Computed values

Within r2SCAN, KScTi2O6 (Amm2, No. 38) (on the lattice of KScZr2O6) is found to have a me* of 2.59 mₑ.

Within r2SCAN+D3(BJ), Ga2SeS (P6_3mc, No. 186) (-1.5% biaxial strain in the (0001) plane, other dimensions held) is found to have a me* of 0.49 mₑ.

KLaSn2O6 (P4/mmm) (+3% uniaxial strain along [001]) was studied in PBE+D3(BJ), where its me* equals 0.19 mₑ.

Sr2OF2 (Cmmm, No. 65) was studied in PBEsol, where its me* equals 0.54 mₑ.

Within PBE, ScGaO3 (R3c, No. 161) (on the lattice of ScAlO3) (remark: doubtful) is found to have a me* of 0.57 mₑ.

InGa3AlP5 (R3m, No. 160) (+2.25% biaxial strain in the (0001) plane) was studied in r2SCAN, where its me* equals 0.19 mₑ.

InGaPAs (P-4m2, No. 115) (+0.75% biaxial strain in the (001) plane) was studied in PBEsol, where its me* equals 0.03 mₑ.

HgCd3S3Se (P3m1, No. 156) was studied in optB88-vdW (remark: doubtful: the gap is so narrow that the bands may be inverted), where its me* equals 0.04 mₑ.

Ba2CaWO6 (I4/m, No. 87) (-3% biaxial strain in the (110) plane) was studied in PBEsol, where its me* equals 0.79 mₑ.

Within PBE, Pb3ZrTi2O9 (Cmmm, No. 65) (at 2 GPa) is found to have a me* of 0.69 mₑ.

Within r2SCAN, ScGa3O6 (Cm, No. 8) is found to have a me* of 0.31 mₑ.

RbLiTa2O6 (Fm-3m) was studied in PBEsol, where its me* equals 0.39 mₑ.

Within PBEsol, LaY3Si6N8O6 (Cm, No. 8) is found to have a me* of 0.70 mₑ.

Within PBE+D3(BJ), GeSi2N4 (Cc, No. 9) (-3% uniaxial strain along [001], other dimensions held) is found to have a me* of 0.76 mₑ.

AgCu7O4 (C2/m, No. 12) (+4.5% biaxial strain in the (001) plane, other dimensions held) was studied in PBE, where its me* equals 1.61 mₑ.

ScGa2AlO6 (R3, No. 146) was studied in BLYP, where its me* equals 0.37 mₑ.

AlBN2 (R3m) (+1% biaxial strain in the (0001) plane) was studied in r2SCAN, where its me* equals 0.42 mₑ.

Within PBE, Mg4CdZnAs4 (Pm) (-1.5% biaxial strain in the (100) plane) is found to have a me* of 0.21 mₑ.

Within PBEsol+D3(BJ), GaAl5P3As3 (P3m1, No. 156) (+1% biaxial strain in the (0001) plane) is found to have a me* of 0.33 mₑ.

PbHfO3 (I4/m, No. 87) was studied in PBE, where its me* equals 0.40 mₑ.

Sc4Se3Te3 (P2/m, No. 10) was studied in PBE+D3(BJ) (remark: doubtful), where its me* equals 0.40 mₑ.

Y2TiSiO7 (Cm, No. 8) was studied in BLYP+U (remark: doubtful), where its me* equals 3.35 mₑ.

Within SCAN, HfZrO4 (Pc, No. 7) (+0.8% biaxial strain in the (001) plane) is found to have a me* of 2.17 mₑ.

Within r2SCAN, GeSiO4 (P2_1, No. 4) is found to have a me* of 0.53 mₑ.

Hg2Zn2S3Se (P3m1) was studied in r2SCAN, where its me* equals 0.09 mₑ.

SnF2Br2 (Cmmm, No. 65) (+2.4% biaxial strain in the (010) plane) was studied in LDA, where its me* equals 0.41 mₑ.

KY3S3TeSe (P-6, No. 174) was studied in revPBE, where its me* equals 0.65 mₑ.

Within optB88-vdW, HfSnS3Se (P3m1) (-1.2% uniaxial strain along [1-100]) (remark: doubtful) is found to have a me* of 0.44 mₑ.

Within PBEsol, MnZrO3 (R-3) (remark: doubtful) is found to have a me* of 2.38 mₑ.

Within PBE, CdZn2Ga2O6 (R3m, No. 160) (on the lattice of CdZn2In2O6) is found to have a me* of 0.08 mₑ.

KLaInTaO6 (P4mm, No. 99) was studied in PBEsol (remark: doubtful), where its me* equals 0.44 mₑ.

Within PBEsol, W3MoO12 (Pmm2) (remark: doubtful) is found to have a me* of 0.23 mₑ.